First-principles data

[transition-state theory on rev-vdW-DF2//r2SCAN+rVV10] pristine (100) surface of TiN, Mo(CO)6 adsorbed on a full inhibitor layer of aniline (bound by aniline → C6H6N* + ½ H2; 4.5 per nm²), 1.78 nm² cell, gas at 10 Pa (remark: not checked against measurements; with estimated vibrations): log10 θ_eq of the intact molecule at 250 °C, neglecting reactions = -11.0
[transition-state theory on rev-vdW-DF2//r2SCAN+rVV10] a-HfO2 (6.7 OH/nm²), trichloro(cyclopentadienyl)hafnium adsorbed on a full inhibitor layer of aniline (bound by aniline + OH* → C6H6N* + H2O; 4.2 per nm²), 1.19 nm² cell, gas at 10 Pa (remark: not checked against measurements; one patch of a glass that a learned potential made; with estimated vibrations): log10 θ_eq of the intact molecule at 250 °C, neglecting reactions = -9.6